Computed values

- wolframite-type nickel(II) molybdate, cadmium at the nickel position ($\mathrm{Cd_{Ni}}$), 1 in 4: GAM (remark: not the ground state) net spin moment of the cell 6 μB, largest spin moment on one atom 1.520 μB
- Al$_4$N$_3$P (space group #36), neutral hydrogen interstitial defect ($\mathrm{H_{i}}$), 48-atom cell, from the pure elements: optB86b-vdW (remark: doubtful: it includes the strain energy of another functional's geometry) formation energy 1.53 eV
- Cd$_2$Mg$_2$STe$_3$ (space group #8): GGA-PBEsol bulk modulus 42 GPa
- Sr2IrCdIn (space group Cm): HSE12s density of states within about 0.4 eV of the Fermi level 0.536 states/eV per atom, energy of mixing from Sr2IrCd2 and Sr2IrIn2 in the C2/m structure 5.859 meV/atom
- (001)-oriented Ga$_2$V$_2$Nb surface (space group #12), 14.5 Å film: HSE03 (remark: doubtful: it includes the strain energy of another functional's geometry) surface energy 2.65 J/m²
- CaMgO$_2$ (space group #59): mBEEF volume 11.8 Å³ per atom
- PtV$_7$ (space group #139): MACE-MPA-0 (machine-learned potential) (remark: without LO-TO splitting) highest zone-center phonon 272 cm⁻¹
- Pd$_9$FeMg$_2$ (space group #123), neutral iron-site vacancy ($\mathrm{V_{Fe}}$), 48-atom cell: GGA-PBEsol density of states within about 0.4 eV of the Fermi level 0.900 states/eV per atom, spin polarisation near the Fermi level -10.88 %, net spin moment of the cell 11.91 μB, largest spin moment on one atom 3.265 μB
- PdB$_{11}$Si$_4$ (space group #1), middle pair: HSE (remark: doubtful: the k-points may have missed a band edge, or a crossing of bands) computed gap between filled and empty levels 0.134 eV
- NiPt$_4$ (space group #87): HSE largest spin moment on one atom 1.415 μB
- CaNbB4 (space group P6/mmm), (11-20) surface, 7.7 Å film: DFT-LDA computed band gap 0.00 eV
- Ba2Si (space group P31m), Ga substituting for Si (3-fold site), 1 in 9: r²SCAN net spin moment of the cell 1 μB, largest spin moment on one atom 0.339 μB